According to DFT-PBEsol, Zr4CN (Imma) has a V/N of 16 Å^3/atom.